ordered CdS0.5Se0.5 (P4/mmm) | DFT (r2SCAN) | volumetric mass density: 6.406 g cm⁻³ | mean nearest-neighbor separation: 2.789 angstrom | lattice constant a: 3.951 angstrom | c-axis length: 5.578 angstrom | mean bond length between the Cd site and its 6 nearest neighbours: 2.792 angstrom
Ti3STe5 (P3m1) | rev-vdW-DF2 | volumetric mass density: 5.922 g cm⁻³ | mean nearest-neighbor separation: 2.691 angstrom | lattice constant a: 3.682 angstrom | c-axis length: 19.43 angstrom | average distance from the Ti site to the atoms in its nearest-neighbour shell: 2.692 angstrom
GeTiS2Te2 (P-3m1) | r2SCAN+rVV10 | volumetric mass density: 5.241 g cm⁻³ | mean nearest-neighbor separation: 2.600 angstrom | lattice constant a: 3.565 angstrom | c-axis length: 12.66 angstrom | mean bond length between the Ti site and its 6 nearest neighbours: 2.738 angstrom
CaInF6 (Fm-3m), (001) biaxial strain, ε = -1.5% | DFT (r2SCAN) | volumetric mass density: 2.841 g cm⁻³ | mean nearest-neighbor separation: 2.079 angstrom | minimum first-shell coordination distance d_min of Ca: 2.204 angstrom | largest Ca–ligand distance in the first coordination shell: 2.255 angstrom | relative change in the (001) interplanar spacing: 0.378 %
In5GaSb3As3 (Cm) | DFT (r2SCAN) | volumetric mass density: 5.553 g cm⁻³ | mean nearest-neighbor separation: 2.670 angstrom | lattice constant a: 19.25 angstrom | cell length b: 4.429 angstrom | c-axis length: 8.896 angstrom | angle between the a and c axes of the conventional cell: 103.4 °
Cs2SiH6 (Fm-3m), -2% uniaxial strain along [001] | hybrid DFT (HSE06) | volumetric mass density: 3.230 g cm⁻³ | mean nearest-neighbor separation: 1.926 angstrom | minimum first-shell coordination distance d_min of Si: 1.605 angstrom | largest Si–ligand distance in the first coordination shell: 1.607 angstrom | average Poisson strain: 0.583 %
ordered Zn0.25Cd0.75S (P-43m) | DFT (r2SCAN) | volumetric mass density: 4.611 g cm⁻³ | mean nearest-neighbor separation: 2.427 angstrom | lattice constant a: 5.761 angstrom | mean bond length between the Cd site and its 4 nearest neighbours: 2.544 angstrom
Cu2Co2Al7 (C2/m) | DFT (r2SCAN) | volumetric mass density: 4.939 g cm⁻³ | mean nearest-neighbor separation: 2.394 angstrom | lattice constant a: 5.989 angstrom | cell length b: 7.555 angstrom | c-axis length: 6.603 angstrom | angle between the a and c axes of the conventional cell: 102.5 °
Tl2NbBr2I4 (I4/mmm) | DFT (r2SCAN) | volumetric mass density: 5.869 g cm⁻³ | mean nearest-neighbor separation: 2.929 angstrom | lattice constant a: 8.422 angstrom | c-axis length: 9.327 angstrom | mean bond length between the Tl site and its 12 nearest neighbours: 3.928 angstrom
Sc4Ag2CuAl (R-3m) | DFT (r2SCAN) | volumetric mass density: 5.268 g cm⁻³ | mean nearest-neighbor separation: 2.850 angstrom | lattice constant a: 4.774 angstrom | c-axis length: 23.29 angstrom | mean bond length between the Cu site and its 8 nearest neighbours: 2.865 angstrom
TiRuRhAl (F-43m), (110) biaxial strain, ε = -1.2% | DFT (r2SCAN) | volumetric mass density: 8.491 g cm⁻³ | mean nearest-neighbor separation: 2.588 angstrom | minimum first-shell coordination distance d_min of Ti: 2.587 angstrom | largest Ti–ligand distance in the first coordination shell: 2.626 angstrom | relative change in the (110) interplanar spacing: 0.837 %
Ti6AlGa2N3 (C2/m) | DFT (r2SCAN) | volumetric mass density: 5.274 g cm⁻³ | mean nearest-neighbor separation: 2.257 angstrom | lattice constant a: 5.166 angstrom | cell length b: 8.948 angstrom | c-axis length: 6.967 angstrom | angle between the a and c axes of the conventional cell: 104.3 °
TaRu7 (Fm-3m) | DFT (r2SCAN) | volumetric mass density: 13.09 g cm⁻³ | mean nearest-neighbor separation: 2.711 angstrom | lattice constant a: 7.667 angstrom | mean bond length between the Ru site and its 12 nearest neighbours: 2.711 angstrom
AuHSe (P-1) | rev-vdW-DF2 | volumetric mass density: 7.480 g cm⁻³ | mean nearest-neighbor separation: 1.965 angstrom | lattice constant a: 3.869 angstrom | cell length b: 3.873 angstrom | mean bond length between the Au site and its 4 nearest neighbours: 2.611 angstrom
Ba5Se2I6 (C2/m) | r2SCAN+rVV10 | volumetric mass density: 4.473 g cm⁻³ | mean nearest-neighbor separation: 3.262 angstrom | lattice constant a: 15.40 angstrom | cell length b: 4.865 angstrom | c-axis length: 16.35 angstrom | angle between the a and c axes of the conventional cell: 103.1 °
AuNiGa2 (P3m1) | DFT-PBEsol | volumetric mass density: 10.95 g cm⁻³ | mean nearest-neighbor separation: 2.551 angstrom | lattice constant a: 2.901 angstrom | c-axis length: 8.224 angstrom | average distance from the Ga site to the atoms in its nearest-neighbour shell: 2.750 angstrom
WCo4Al3 (I4/mmm) | DFT-PBEsol | volumetric mass density: 8.734 g cm⁻³ | mean nearest-neighbor separation: 2.486 angstrom | lattice constant a: 4.087 angstrom | c-axis length: 11.39 angstrom | mean bond length between the W site and its 8 nearest neighbours: 2.484 angstrom
WAu5 (Cmmm) | DFT (r2SCAN) | volumetric mass density: 18.79 g cm⁻³ | mean nearest-neighbor separation: 2.783 angstrom | lattice constant a: 4.336 angstrom | cell length b: 11.96 angstrom | c-axis length: 3.984 angstrom | mean bond length between the Au site and its 12 nearest neighbours: 2.907 angstrom
Cu3NbSe4 (I-42m) | DFT (r2SCAN) | volumetric mass density: 5.709 g cm⁻³ | mean nearest-neighbor separation: 2.413 angstrom | lattice constant a: 5.604 angstrom | c-axis length: 11.10 angstrom | mean bond length between the Nb site and its 4 nearest neighbours: 2.441 angstrom
MgGeP2 (P-4m2) | DFT (r2SCAN) | volumetric mass density: 3.013 g cm⁻³ | mean nearest-neighbor separation: 2.394 angstrom; vs expt.: MgGeP2 (sphalerite, F-43m): density = 2.92 g/cm³ (298 K, X-ray)
cubic perovskite RbMgF3 (Pm-3m) | DFT (r2SCAN) | volumetric mass density: 4.167 g cm⁻³ | mean nearest-neighbor separation: 2.193 angstrom | lattice constant a: 4.051 angstrom | mean bond length between the Mg site and its 6 nearest neighbours: 2.025 angstrom
Sc5Ga4 (C2/m) | DFT (r2SCAN) | volumetric mass density: 4.738 g cm⁻³ | mean nearest-neighbor separation: 2.732 angstrom | lattice constant a: 10.48 angstrom | cell length b: 4.489 angstrom | c-axis length: 9.084 angstrom | angle between the a and c axes of the conventional cell: 124.3 °
FePd3Ni12 (P4/mmm) | DFT-PBEsol | volumetric mass density: 9.921 g cm⁻³ | mean nearest-neighbor separation: 2.492 angstrom | lattice constant a: 3.563 angstrom | c-axis length: 14.23 angstrom | mean bond length between the Pd site and its 12 nearest neighbours: 2.534 angstrom
Mo2GeSe6 (C2/m) | r2SCAN+rVV10 | volumetric mass density: 6.173 g cm⁻³ | mean nearest-neighbor separation: 2.517 angstrom | lattice constant a: 14.47 angstrom | cell length b: 3.374 angstrom | c-axis length: 8.757 angstrom | angle between the a and c axes of the conventional cell: 111.7 °